Computed values

Within r²SCAN+rVV10, Mg8Ni3Rh (C2/m) is found to have a volume of 16.4 Å³/atom.
BaLaTi2O6 (P4/mmm) was studied in MACE-MPA-0 (machine-learned potential), where its volume equals 12.8 Å³/atom.